First-principles data

TASK run on NiTi in P31m, trigonal finished: degree of spin polarisation around E_F = 24.98 %, maximum spin magnetic moment on a single atom = 0.366 μB
HSE06 run on Ca2HfGeO6 in I4/m, tetragonal finished: energy at which optical absorption first reaches 10 per micrometre = 7.220 eV, optical reflectivity at a wavelength of 589 nm = 9.619 %, RI at 589 nm = 1.899, k at 589 nm = 0.000
PET-MAD-S 1.6 (machine-learned potential) run on Cs2YScSe4 in P-3m1, trigonal, +1.2% biaxial strain in the (11-20) plane finished: strain energy = 2.456 meV atom⁻¹, average in-plane normal stress (+ tensile, − compressive) = 1.118 GPa
r2SCAN run on Sc4PAsBi2 in P2/m, monoclinic, -3% biaxial strain in the (010) plane, other dimensions held finished: average nearest-neighbor distance ⟨d_NN⟩ = 2.709 Å, shortest P–neighbor distance in the first coordination shell = 2.626 Å, longest P bond length in the first coordination shell = 2.678 Å
r²SCAN+D3(BJ) run on TiS2 in P63/mmc finished: near-Fermi-level density of states (DOS, window half-width ≈ 0.2 eV) = 0.227 states/eV per atom, Voigt–Reuss–Hill shear modulus = 23.29 GPa, Young's modulus E in the Hill approximation = 59.84 GPa, energy relative to the C2/m phase = -33.64 meV atom⁻¹, Poisson's ratio ν_H in the Hill approximation = 0.285
r2SCAN run on Ta2Se3 in P21/m, monoclinic, +3% biaxial strain in the (001) plane, other dimensions held finished: near-Fermi-level density of states (DOS, window half-width ≈ 0.2 eV) = 0.413 states/eV per atom, strain energy = 15.73 meV atom⁻¹, average in-plane normal stress (+ tensile, − compressive) = 3.799 GPa
PBEsol run on α-La2WO6 finished: minimum optical phonon frequency ω_min at the Γ point (imaginary modes negative) = 42.66 1/cm, mean high-frequency relative permittivity = 4.714, long-wavelength index of refraction (isotropic average) = 2.171
LDA run on In4Ga2N5As in P3m1, trigonal (remark: doubtful: it includes the strain energy of another functional's geometry) finished: heat of formation = -0.17 eV per atom
TASK run on Ta3Nb4C2N5 in R3m, at 12 GPa finished: near-Fermi-level density of states (DOS, window half-width ≈ 0.4 eV) = 0.337 states/eV per atom
PET-OMat-S (machine-learned potential) run on HgMnSeTe in P-4m2, tetragonal (remark: not the ground state) finished: heat of formation = -0.21 eV per atom
BEEF-vdW run on CaCu3O4 in Pm-3n, cubic (remark: doubtful: it includes the strain energy of another functional's geometry) finished: heat of formation = -1.24 eV per atom
SCAN run on HfRu2TiN2 in Pm, monoclinic, on the lattice of HfZr2TiN2 finished: near-Fermi-level density of states (DOS, window half-width ≈ 0.2 eV) = 0.232 states/eV per atom